formula  symmetry  system  method  remark  result
diamond cubic Si  Fd-3m  Sn on Si's site next to interstitial N, charge -1, Cs symmetry, local vibrational mode: the 2nd highest of 3  RPBE at r2SCAN's lattice  -  harmonic frequency calculated in the 64-atom host supercell with one k-point 726 1/cm
Q³ α-cristobalite SiO2(101) surface (4.9 SiOH nm⁻²)  -  band of the bend of OH bonded to Si (mixed with the Si-O stretch of OH bonded to Si; one mode per cell) at the reacting site before the step O-HfCl3* + H2S → O-HfCl2(SH)* + HCl (earlier: HfCl4 binds at O-H and loses Cl as HCl), 1.6 nm² cell  rev-vdW-DF2  such values missed their lab check in r2SCAN+rVV10  harmonic vibrational frequency 895 1/cm